Formula & Space group & Theory & Elastic shear modulus [GPa] & Young's modulus [GPa] \\
\hline
V6O13 & Fmmm & r2SCAN & 69 & 184 \\